Computed values

2H-NbLiS₂ (P6₃/mmc) was studied in r2SCAN, where its thermal pressure coefficient at room temperature (r2SCAN) equals 3.10 MPa/K. Within r2SCAN, cubic Re₂WTi (Fm-3m) is found to have a thermal pressure coefficient at room temperature (r2SCAN) of 4.31 MPa/K and a magnitude of the mean linear thermal expansivity αL at room temperature, calculated with r²SCAN of 4.8 ×10⁻⁶ K⁻¹. trigonal Ba₂H₃Br (P-3m1) was studied in r2SCAN, where its thermal pressure coefficient at room temperature (r2SCAN) equals 2.13 MPa/K and its adiabatic compression heating coefficient at room temperature calculated with the r²SCAN functional equals 16.4 K/GPa. Within r2SCAN, trigonal Ti₂BC (P-3m1) is found to have a thermal pressure coefficient at room temperature (r2SCAN) of 2.65 MPa/K. tetragonal Be₂SiS₄ (I-42m) was studied in r2SCAN, where its thermal pressure coefficient at room temperature (r2SCAN) equals 1.45 MPa/K and its r2SCAN thermoelastic relaxation strength Δ at room temperature equals 5.22 parts per thousand. orthorhombic Zr₂BN (Cmcm) was studied in r2SCAN+rVV10, where its thermal pressure coefficient at room temperature (r2SCAN) equals 3.47 MPa/K. cubic Re₂VTi (Fm-3m) was studied in r2SCAN, where its thermal pressure coefficient at room temperature (r2SCAN) equals 4.36 MPa/K and its magnitude of the mean linear thermal expansivity αL at room temperature, calculated with r²SCAN equals 5.4 ×10⁻⁶ K⁻¹. Within r2SCAN, tetragonal In₂CuLiS₄ (I-4) is found to have a thermal pressure coefficient at room temperature (r2SCAN) of 1.46 MPa/K and a minimum axial CTE at room temperature (r2SCAN) of 6.8 ×10⁻⁶ K⁻¹. Within r2SCAN, cubic Pb₃CaTe₄ (Pm-3m) is found to have a thermal pressure coefficient at room temperature (r2SCAN) of 2.60 MPa/K. hexagonal YSiB (P-6m2) was studied in r2SCAN, where its thermal pressure coefficient at room temperature (r2SCAN) equals 3.19 MPa/K. Na2AuBi (Cmcm) was studied in r2SCAN, where its thermal pressure coefficient at room temperature (r2SCAN) equals 2.47 MPa/K. Within r2SCAN, monoclinic NbAlO₄ is found to have a thermal pressure coefficient at room temperature (r2SCAN) of 2.01 MPa/K. rhombohedral BeK₄Sb₂ (R-3m) was studied in r2SCAN+rVV10, where its thermal pressure coefficient at room temperature (r2SCAN) equals 1.05 MPa/K and its adiabatic temperature rise per unit pressure at room temperature from dispersion-corrected r2SCAN equals 22.0 K/GPa. hexagonal TcSb (P6₃/mmc) was studied in r2SCAN, where its thermal pressure coefficient at room temperature (r2SCAN) equals 3.58 MPa/K and its magnitude of the mean linear thermal expansivity αL at room temperature, calculated with r²SCAN equals 7.8 ×10⁻⁶ K⁻¹. Within r2SCAN, CeS2 (Fm-3m) is found to have a thermal pressure coefficient at room temperature (r2SCAN) of 2.82 MPa/K. Within r2SCAN, orthorhombic RuSbAs (Pmn2₁) is found to have a thermal pressure coefficient at room temperature (r2SCAN) of 2.88 MPa/K and a magnitude of the mean linear thermal expansivity αL at room temperature, calculated with r²SCAN of 7.0 ×10⁻⁶ K⁻¹. Within r2SCAN, Mg3Ni2AuH3 (Pmmm) is found to have a thermal pressure coefficient at room temperature (r2SCAN) of 5.26 MPa/K. rock-salt NbC (Fm-3m) was studied in r2SCAN, where its thermal pressure coefficient at room temperature (r2SCAN) equals 5.87 MPa/K.